Calculated properties

[GGA-PBEsol] diffusion of the pair of substitutional Sb and a vacancy on Si sites along the (211) twin boundary in C11b WSi2 (remark: not checked against measurements): migration energy along [1-20] = 2.40 eV, migration energy along [21-5] = 2.40 eV, lowest activation energy for migration along the boundary minus that in the bulk = 1.35 eV